| Crystal | Symmetry | Case | Theory | Remark | Result |
|---|---|---|---|---|---|
| KAcS2 | Fd-3m | - | r²SCAN+rVV10 | - | shear elastic modulus 25 GPa; Young's modulus of elasticity 61 GPa |
| tetragonal CsBeSb | I4/mmm | - | r²SCAN+rVV10 | - | ρ_calc 3.82 g cm⁻³; energy above the convex hull of competing phases 209 meV/atom; cohesive energy (E_coh) 2.69 eV atom⁻¹ |
| tetragonal Mn2FeCo2 | I4/mmm | - | DFT (r2SCAN) | - | maximum atomic magnetic moment μ_max 3.37 μB; magnetisation μ0M 0.00 T; Fermi-level spin polarization magnitude 0.00 %; magnetic energy difference ΔE = E_other − EFM (lowest-energy other order) -92 meV per magnetic atom |
| tetragonal ordered AuIn0.5Al0.5Te2 | I-4 | - | r²SCAN+rVV10 | - | bulk modulus B0 55 GPa |
| Sr3SnS | Pnma | - | hybrid DFT (HSE06) | - | theoretical smallest valence-to-conduction band separation at the same k-point 1.15 eV |
| orthorhombic Cs2K4Pd3C6 | C2221 | temperature: 300 | DFT (r2SCAN) | - | κL,c(300 K) from DFT (r2SCAN) + phonon BTE 0.41 W/m-K |
| tetragonal SiC3 | P42/nmc | - | DFT (r2SCAN) | - | ρ_calc 1.88 g cm⁻³; energy above the convex hull of competing phases 996 meV/atom; cohesive energy (E_coh) 6.03 eV atom⁻¹ |
| orthorhombic MgAl2GeN4 | Pmn21 | - | DFT (r2SCAN) | - | total magnetic moment per atom 0.00 μB/atom |
| tetragonal LaDyTi2O5S2 | I4mm | - | r²SCANh | 4f moments left out | total magnetic moment per atom 0.00 μB/atom |
| monoclinic ordered Cs3In0.5Ga0.5Sb2 | P21/m | - | DFT (r2SCAN) | - | average volume per atom 50.3 Å^3/atom |
| zinc-blende ZnS | F-43m | temperature: 300, grain: 20, mass of: S, mass: 16.0 | Boltzmann equation in r²SCAN, with S's mass set to 16 | - | wave-like tunneling fraction of the lattice thermal conductivity at 300 K from the Boltzmann transport equation in r2SCAN with the mass of one element altered 1.00 %; Γ_4ph/Γ_total of heat-carrying phonons at 300 K (r2SCAN, BTE, mass of one element changed) 17.0 %; phonon mean free path at 50% cumulative lattice thermal conductivity at 300 K (BTE, r2SCAN, one element's mass changed) 347.1 nm; κph,a (300 K, r2SCAN BTE, modified mass for one atomic species) 40.50 W/m-K; phonon thermal conductivity along the b axis at T = 300 K from r²SCAN Boltzmann transport calculations with the mass of one atomic species modified 40.50 W/m-K; c-axis lattice thermal conductivity at 300 K from the Boltzmann transport equation in r2SCAN with the atomic mass of one element altered 40.50 W/m-K |
| rhombohedral (As2)(S6)2(As4O6)2 | R-3m | (01-12) surface plane | r²SCAN+rVV10 | - | specific surface energy 0.15 J m⁻² |
| tetragonal HgZnSnTe4 | P-421m | - | r²SCAN+rVV10 | - | bulk modulus B0 30 GPa |
| ZnSc8Hf3Zr4N16 | R3m | (10-14) surface | DFT (r2SCAN) | - | specific surface energy 1.48 J m⁻² |
| hexagonal BaZrS3 | P63/mmc | - | r²SCAN+U | - | average volume per atom 25.8 Å^3/atom |
| orthorhombic MgTe2 | Pnnm | - | HSEsol | without LO-TO splitting | highest phonon wavenumber at q = 0 (without LO–TO splitting) 236 cm⁻¹ |
| ZrTiInC | P63mc | (0001) surface | DFT (PBEsol) | - | specific surface energy 1.72 J m⁻² |
| trigonal CuBe4O4F | P3m1 | - | r²SCAN+U | - | shear elastic modulus 66 GPa; Young's modulus of elasticity 178 GPa |
| PbBi6O12 | P-1 | - | DFT (r2SCAN) | - | bulk modulus B0 64 GPa |
| hexagonal Mg2TiB6 | P6/mmm | (0001) surface plane | DFT (r2SCAN) | - | specific surface energy 1.95 J m⁻² |
| tetragonal MgSc4N4 | I4/mmm | spin-orbit: if heavy | phonons alone in r²SCAN, at 300 K | - | phonon contribution to the electrical resistivity at 300 K at the r2SCAN level, with any spin-orbit coupling (SOC) correction included 45.98 μΩ-cm; electron λ_mfp (300 K, r2SCAN, any SOC correction applied) 19.8 nm |
| tetragonal Sc3Pt4Zn | P4/mmm | - | DFT (r2SCAN) | - | average volume per atom 16.8 Å^3/atom |
| CrWO4 | C2/m | temperature: 300 | Boltzmann equation in the hybrid HSE06 | - | phonon ⟨Γ/ω⟩ at 300 K (HSE06, BTE) 0.76 %; coherence fraction κC/κL at 300 K (HSE06, BTE) 1.00 % |
| Ta(BO3)(TeO3) | P31c | - | r²SCAN+rVV10 | - | E_f -2.30 eV atom⁻¹ |